Calculated properties

Q: What does r2SCAN shifted to the HSE06 gap give for Ag2CdO4 (I4_1/amd)?
A: The static refractive index n(0) is 2.49, the optical permittivity ε_opt is 6.20, the refractive index at 589 nm is 2.82, the long-wavelength birefringence is 0.754, the birefringence at 589 nm is 0.892 and the direct-transition absorption onset at α = 1 × 10⁴ cm⁻¹ is 2.36 eV.

Q: What does r2SCAN+rVV10 shifted to the HSE06 gap give for Ag2MnSnTe4 (Pmn2_1)?
A: The static refractive index n(0) is 3.02, the optical permittivity ε_opt is 9.15, the refractive index at 589 nm is 3.25, the long-wavelength birefringence is 0.082, the birefringence at 589 nm is 0.245 and the direct-transition absorption onset at α = 1 × 10⁴ cm⁻¹ is 1.07 eV.

Q: What does r2SCAN+U shifted to the HSE06 gap give for BaNiNpO6 (C2)?
A: The static refractive index n(0) is 2.19, the optical permittivity ε_opt is 4.78, the refractive index at 589 nm is 2.35, the long-wavelength birefringence is 0.237, the birefringence at 589 nm is 0.309 and the direct-transition absorption onset at α = 1 × 10⁴ cm⁻¹ is 2.51 eV.

Q: What does r2SCAN+rVV10 shifted to the HSE06 gap give for KYSe2 (R-3m)?
A: The static refractive index n(0) is 2.25, the optical permittivity ε_opt is 5.07, the refractive index at 589 nm is 2.38, the long-wavelength birefringence is 0.111, the birefringence at 589 nm is 0.151 and the Abbe number is 12.

Q: What does r2SCAN+rVV10 shifted to the HSE06 gap give for BaCaAgBi (F-43m)?
A: The static refractive index n(0) is 6.34, the optical permittivity ε_opt is 40.1, the refractive index at 589 nm is 3.15, the direct-transition absorption onset at α = 1 × 10⁴ cm⁻¹ is 0.61 eV, the computed E_onset − Eg is 0.43 eV and the direct-transition absorption onset at α = 10 × 10⁴ cm⁻¹ is 0.62 eV.

Task: estimate the r2SCAN shifted to the HSE06 gap result for Li2CaRhF8 (Cmmm).
Answer: static refractive index n(0) 1.59, optical permittivity ε_opt 2.53, refractive index at 589 nm 1.62, long-wavelength birefringence 0.120, birefringence at 589 nm 0.143 and direct-transition absorption onset at α = 1 × 10⁴ cm⁻¹ 3.12 eV

Task: estimate the r2SCAN+rVV10 shifted to the HSE06 gap result for KPuCl5 (C2/c).
Answer: static refractive index n(0) 1.79, optical permittivity ε_opt 3.21, refractive index at 589 nm 1.85, long-wavelength birefringence 0.080, birefringence at 589 nm 0.081 and direct-transition absorption onset at α = 1 × 10⁴ cm⁻¹ 2.70 eV

Q: What does r2SCAN shifted to the HSE06 gap give for CsTl2Sc3F12 (R-3m)?
A: The static refractive index n(0) is 1.56, the optical permittivity ε_opt is 2.44, the refractive index at 589 nm is 1.58, the long-wavelength birefringence is 0.037, the birefringence at 589 nm is 0.038 and the Abbe number is 46.

Q: What does r2SCAN+U shifted to the HSE06 gap give for pyrochlore Er2V2O7 (remark: 4f levels left out)?
A: The static refractive index n(0) is 2.29, the optical permittivity ε_opt is 5.23, the refractive index at 589 nm is 2.42, the direct-transition absorption onset at α = 1 × 10⁴ cm⁻¹ is 2.72 eV, the computed E_onset − Eg is 0.66 eV and the direct-transition absorption onset at α = 10 × 10⁴ cm⁻¹ is 2.81 eV.

Q: What does r2SCAN+U+rVV10 shifted to the HSE06 gap give for Mo2OCl8 (C2/m)?
A: The static refractive index n(0) is 2.55, the optical permittivity ε_opt is 6.53, the refractive index at 589 nm is 2.40, the long-wavelength birefringence is 0.622, the birefringence at 589 nm is 1.873 and the direct-transition absorption onset at α = 1 × 10⁴ cm⁻¹ is 1.15 eV.

Task: estimate the r2SCAN+rVV10 shifted to the HSE06 gap result for Ba5Sb2OSe (P4/mmm).
Answer: static refractive index n(0) 2.70, optical permittivity ε_opt 7.28, refractive index at 589 nm 3.28, long-wavelength birefringence 0.020, birefringence at 589 nm 0.238 and direct-transition absorption onset at α = 1 × 10⁴ cm⁻¹ 1.17 eV

Task: estimate the r2SCAN shifted to the HSE06 gap result for BaMoO4 (Pnma).
Answer: static refractive index n(0) 1.92, optical permittivity ε_opt 3.67, refractive index at 589 nm 1.95, long-wavelength birefringence 0.022, birefringence at 589 nm 0.024 and Abbe number 35

Q: What does r2SCAN shifted to the HSE06 gap give for ordered CuIn0.5Al0.5SeS (C2)?
A: The static refractive index n(0) is 2.61, the optical permittivity ε_opt is 6.82, the refractive index at 589 nm is 2.90, the long-wavelength birefringence is 0.026, the birefringence at 589 nm is 0.061 and the direct-transition absorption onset at α = 1 × 10⁴ cm⁻¹ is 1.77 eV.

Task: estimate the r2SCAN shifted to the HSE06 gap result for CuPtSbS3 (P2_12_12_1).
Answer: static refractive index n(0) 3.82, optical permittivity ε_opt 14.6, refractive index at 589 nm 4.18, long-wavelength birefringence 0.379, birefringence at 589 nm 0.345 and direct-transition absorption onset at α = 1 × 10⁴ cm⁻¹ 1.44 eV

Task: estimate the r2SCAN+rVV10 shifted to the HSE06 gap result for YAg2Cl5 (C2/c).
Answer: static refractive index n(0) 1.87, optical permittivity ε_opt 3.51, refractive index at 589 nm 1.91, long-wavelength birefringence 0.047, birefringence at 589 nm 0.053 and Abbe number 32

Task: estimate the r2SCAN+rVV10 shifted to the HSE06 gap result for C14H11EuN2O11 (P-1).
Answer: static refractive index n(0) 1.74, optical permittivity ε_opt 3.04, refractive index at 589 nm 1.79, long-wavelength birefringence 0.363, birefringence at 589 nm 0.406 and Abbe number 18

Task: estimate the r2SCAN shifted to the HSE06 gap result for Rb2ZnF5 (P4/mmm).
Answer: static refractive index n(0) 1.58, optical permittivity ε_opt 2.48, refractive index at 589 nm 1.71, long-wavelength birefringence 0.265, birefringence at 589 nm 0.449 and direct-transition absorption onset at α = 1 × 10⁴ cm⁻¹ 2.50 eV

Q: What does r2SCAN shifted to the HSE06 gap give for K5OsO6 (C2/m)?
A: The static refractive index n(0) is 2.19, the optical permittivity ε_opt is 4.79, the refractive index at 589 nm is 1.87, the long-wavelength birefringence is 0.330, the birefringence at 589 nm is 0.770 and the direct-transition absorption onset at α = 1 × 10⁴ cm⁻¹ is 1.49 eV.

Q: What does r2SCAN shifted to the HSE06 gap give for Li2CaH4 (I4_1/amd)?
A: The static refractive index n(0) is 1.87, the optical permittivity ε_opt is 3.48, the refractive index at 589 nm is 1.94, the long-wavelength birefringence is 0.045, the birefringence at 589 nm is 0.071 and the Abbe number is 16.

Task: estimate the r2SCAN shifted to the HSE06 gap result for AgOs(PO4)2 (C2/m).
Answer: static refractive index n(0) 2.21, optical permittivity ε_opt 4.88, refractive index at 589 nm 1.97, long-wavelength birefringence 0.294, birefringence at 589 nm 1.452 and direct-transition absorption onset at α = 1 × 10⁴ cm⁻¹ 1.61 eV

Task: estimate the r2SCAN+U+rVV10 shifted to the HSE06 gap result for EuFe2Br8 (C2/m).
Answer: static refractive index n(0) 2.17, optical permittivity ε_opt 4.73, refractive index at 589 nm 1.64, long-wavelength birefringence 0.615, birefringence at 589 nm 0.810 and direct-transition absorption onset at α = 1 × 10⁴ cm⁻¹ 1.25 eV

Q: What does r2SCAN shifted to the HSE06 gap give for Cs2Na2ThO4 (C2/m)?
A: The static refractive index n(0) is 1.79, the optical permittivity ε_opt is 3.22, the refractive index at 589 nm is 1.83, the long-wavelength birefringence is 0.078, the birefringence at 589 nm is 0.092 and the Abbe number is 28.

Task: estimate the r2SCAN+U shifted to the HSE06 gap result for RaSr3Mn4O12 (P-6m2).
Answer: static refractive index n(0) 2.30, optical permittivity ε_opt 5.30, refractive index at 589 nm 2.42, long-wavelength birefringence 0.135, birefringence at 589 nm 0.167 and Abbe number 13

Q: What does r2SCAN+rVV10 shifted to the HSE06 gap give for TlYS2 (R-3m)?
A: The static refractive index n(0) is 2.57, the optical permittivity ε_opt is 6.60, the refractive index at 589 nm is 2.74, the long-wavelength birefringence is 0.087, the birefringence at 589 nm is 0.110 and the direct-transition absorption onset at α = 1 × 10⁴ cm⁻¹ is 3.28 eV.

Q: What does r2SCAN shifted to the HSE06 gap give for Li4YTaO6 (C2)?
A: The static refractive index n(0) is 1.88, the optical permittivity ε_opt is 3.52, the refractive index at 589 nm is 1.91, the long-wavelength birefringence is 0.064, the birefringence at 589 nm is 0.068 and the Abbe number is 42.

Task: estimate the r2SCAN+rVV10 shifted to the HSE06 gap result for Ca3Cu2O4I2 (I4/mmm).
Answer: static refractive index n(0) 2.29, optical permittivity ε_opt 5.27, refractive index at 589 nm 2.62, long-wavelength birefringence 0.384, birefringence at 589 nm 0.727 and direct-transition absorption onset at α = 1 × 10⁴ cm⁻¹ 2.60 eV

Task: estimate the r2SCAN+rVV10 shifted to the HSE06 gap result for 3R-zirconium dichloride (R3m).
Answer: static refractive index n(0) 2.86, optical permittivity ε_opt 8.21, refractive index at 589 nm 4.30, long-wavelength birefringence 0.999, birefringence at 589 nm 2.667 and direct-transition absorption onset at α = 1 × 10⁴ cm⁻¹ 2.04 eV

Task: estimate the r2SCAN+rVV10 shifted to the HSE06 gap result for CsKHfS3 (C2/c).
Answer: static refractive index n(0) 2.07, optical permittivity ε_opt 4.26, refractive index at 589 nm 2.17, long-wavelength birefringence 0.147, birefringence at 589 nm 0.198 and Abbe number 13

Q: What does r2SCAN+rVV10 shifted to the HSE06 gap give for ordered Rb0.5Li0.5Te0.5S1.5 (Cmcm)?
A: The static refractive index n(0) is 4.18, the optical permittivity ε_opt is 17.5, the refractive index at 589 nm is 3.57, the long-wavelength birefringence is 3.085, the birefringence at 589 nm is 1.002 and the direct-transition absorption onset at α = 1 × 10⁴ cm⁻¹ is 0.59 eV.

Q: What does r2SCAN shifted to the HSE06 gap give for Y6O5F8 (P1)?
A: The static refractive index n(0) is 1.73, the optical permittivity ε_opt is 2.98, the refractive index at 589 nm is 1.74, the long-wavelength birefringence is 0.041, the birefringence at 589 nm is 0.044 and the Abbe number is 62.

Task: estimate the r2SCAN+rVV10 shifted to the HSE06 gap result for C14H13N3 (P-1).
Answer: static refractive index n(0) 1.84, optical permittivity ε_opt 3.38, refractive index at 589 nm 1.92, long-wavelength birefringence 0.462, birefringence at 589 nm 0.560 and Abbe number 13

Q: What does r2SCAN+rVV10 shifted to the HSE06 gap give for La4AsN2Te2 (C2/m)?
A: The static refractive index n(0) is 3.26, the optical permittivity ε_opt is 10.6, the refractive index at 589 nm is 2.69, the long-wavelength birefringence is 0.678, the birefringence at 589 nm is 0.664 and the direct-transition absorption onset at α = 1 × 10⁴ cm⁻¹ is 0.82 eV.